Task: estimate the GGA-PBEsol result for TiNi$_{5}$ [Cmmm, No. 65].
Answer: lowest optical phonon at the zone centre (negative if imaginary) 186.7 cm⁻¹

Task: estimate the HSE06 result for Rb$_{3}$KCu$_{2}$As$_{2}$ [Pm, No. 6] (in the Rb$_{3}$KCu$_{2}$P$_{2}$ lattice).
Answer: calculated smallest direct gap 1.895 eV

Q: What does r²SCAN give for Si3GeC4 [P3m1]?
A: The energy relative to the Cm order with 42% unlike pairs is 4.689 meV/atom.

Q: What does GGA-PBEsol give for HfNi$_{8}$ [I4/mmm, No. 139]?
A: The formation energy is -0.2 eV per atom.

Q: What does optB88-vdW give for VNbO$_{5}$ [P4/nmm, No. 129] (uniaxially strained by +1.5% along [100])?
A: The volume is 13 Å³ per atom.

Q: What does GGA-PBEsol give for U2Fe3Si [P63/mmc]?
A: The volume is 14 Å³ per atom.

Q: What does r²SCAN give for Co$_{3}$B$_{2}$ [Imma, No. 74]?
A: The density of states within about 0.2 eV of the Fermi level is 0.483 states/eV per atom, the spin polarisation near the Fermi level is -11.22 % and the largest spin moment on one atom is 0.581 μB.

Q: What does r²SCAN give for V$_{2}$Rh$_{3}$ [Immm, No. 71]?
A: The formation energy is -0.4 eV per atom.

Q: What does GGA-PBEsol give for In$_{3}$Al$_{2}$P$_{2}$As$_{3}$ [Imm2, No. 44]?
A: The mean electron effective mass is 0.06 electron masses.

Q: What does PBEsol+DMFT give for L10 PtMn (uniaxially strained by +2.25% along [100], zero transverse strain)?
A: The largest lasting moment of a d shell in the paramagnet is 3.819 μB and the largest instantaneous moment of a d shell is 3.939 μB.

Q: What does HSEsol give for BiSeCl [P2$_{1}$/m, No. 11]?
A: The calculated band gap is 1.6 eV.

Q: What does r²SCAN give for HfGeO$_{4}$ [P-4m2, No. 115]?
A: The formation energy is -2.6 eV per atom.